Q: What does DFT (PBEsol) give for In₅AlN₄P₂ (#156)?
A: The bulk modulus B is 104 GPa.